First-principles data

AgCo4MnSe8 [#216] by HSE06 → calculated E_gap 0.00 eV
AgPt9Y2 [#123], neutral platinum monovacancy (site 4 of 4), calculated in a cell of 24 atoms by PBEsol → electronic DOS in a window of about ±0.4 eV centered on the Fermi energy 0.762 states/eV per atom
Ta5Mo [P4/mmm], neutral C interstitial, 24-atom cell by r2SCAN → electronic DOS in a window of about ±0.4 eV centered on the Fermi energy 0.923 states/eV per atom
perovskite GaO3Y [#62], substitutional barium impurity at the yttrium site, 1 of 8 replaced by HSE06 → calculated largest spacing between adjacent energy levels near the Fermi level 4.663 eV, calculated energy gap between occupied and unoccupied states 0.330 eV, cell spin magnetic moment 1 μB, maximum local spin moment 0.273 μB
ordered MnAs0.5Sb0.5 [#187], (11-20) slab, thickness t = 7.5 Å by HSE06 → calculated E_gap 0.00 eV
Hf2O8TiW [#44], (010) slab, thickness t = 10.1 Å by HSE06 → magnetization M 0.11 μB/atom
NbWMoS6 [P3m1], V substituting for Nb, 1 in 4 by rVV10 → electronic DOS in a window of about ±0.4 eV centered on the Fermi energy 0.229 states/eV per atom, spin polarization P close to the Fermi level -7.19 %, cell spin magnetic moment 1.995 μB, maximum local spin moment 0.952 μB
AsGaIn2P2 [#8] by PBEsol → formation enthalpy -0.24 eV atom⁻¹